Q: What does vdW-DF3-opt1 give for orthorhombic Al4AuPd2 in #65?
A: The density of states N(E) averaged over approximately E_F ± 0.2 eV is 0.284 states/eV per atom.

Q: What does r2SCAN give for cubic CoInMn2 in #216 (-1.5% biaxial strain in the (111) plane, other dimensions held) (remark: not the ground state)?
A: The density of states N(E) averaged over approximately E_F ± 0.2 eV is 0.645 states/eV per atom, the avg. Fermi velocity v_F is 3.502 10⁵ m/s, the spin polarization near the Fermi level is -37.31 %, the maximum local spin moment is 3.749 μ_B, the strain energy per atom is 4.683 meV per atom and the half-trace of the in-plane stress tensor (compression negative) is -4.040 GPa.